r2SCAN predicts that TaCoS5 (Cmcm) has a mean density of states in a window of roughly ±0.4 eV centred on E_F of 0.635 states/eV per atom. MS-PBEl gives Pt3Au3NiSn (Amm2) (remark: doubtful: it includes the strain energy of another functional's geometry) an E_form of -0.09 eV/atom. PET-OMat-S (machine-learned potential) predicts that In2AlNAs2 (Imm2) has a lowest optical phonon frequency at Γ (imaginary shown as negative) of 30.93 cm⁻¹. r2SCAN gives Mg4Zn3O7 (R-3m) (-3% biaxial strain in the (0001) plane) a length of lattice vector a of 2.904 angstrom, a cell length c of 52.11 angstrom, a calculated density of 5.308 g/cm³, a nearest-neighbor distance averaged over all atoms of 2.075 angstrom, a minimum first-shell coordination distance d_min of Zn of 2.107 angstrom and a distance from Zn to its farthest first-shell neighbor of 2.114 angstrom. rev-vdW-DF2 gives sulfur (P3221) (at 1.5 GPa) a directionally averaged hole effective mass (harmonic mean) of 1.384 mₑ. rMS-RPBEl predicts that Ti4MoSi3 (Cmmm) has a mean density of states in a window of roughly ±0.2 eV centred on E_F of 0.843 states/eV per atom. AM05 predicts that Ca2InGaN2 (P4mm) has a mean density of states in a window of roughly ±0.2 eV centred on E_F of 0.142 states/eV per atom. PBEsol gives TiPt9Cu2 (I4/mmm) (I4/mmm order with 56% unlike pairs) an average volume per atom of 14.4 Å³/atom. PBEsol gives In5AlP5Sb (Pmm2) (remark: doubtful: the gap is so narrow that the bands may be inverted) a directionally averaged hole effective mass (harmonic mean) of 0.105 mₑ. PBEsol gives Pt5Ni7 (C222) a calculated density of 15.25 g/cm³, a nearest-neighbor distance averaged over all atoms of 2.566 angstrom, a length of lattice vector a of 5.168 angstrom, a lattice parameter b of 7.412 angstrom, a cell length c of 7.881 angstrom and a min. NN distance for Pt of 2.559 angstrom. r2SCAN predicts that Ba5Sn (P4/mmm) has an average volume per atom of 57.0 Å³/atom. PBEsol gives CsHTe (P21/m) (at 2 GPa) an average volume per atom of 29.1 Å³/atom. LDA gives Sr2RuS4 (I4/mmm) (at 4 GPa) a mean density of states in a window of roughly ±0.2 eV centred on E_F of 0.659 states/eV per atom. r2SCAN predicts that MgCu2WN4 (I-42m) (+1.5% uniaxial strain along [100]) has a mean density of states in a window of roughly ±0.2 eV centred on E_F of 0.661 states/eV per atom, an elastic strain energy of 0.748 meV per atom and a uniaxial stress (+ tensile, − compressive) of 1.313 GPa. r2SCAN predicts that TiTaO4 (I-4m2) has an E_form of -3.13 eV/atom. SevenNet-0+D3(BJ) (machine-learned potential) predicts that CdZn3O4 (R-3m) (-2% biaxial strain in the (0001) plane) has an average volume per atom of 10.5 Å³/atom.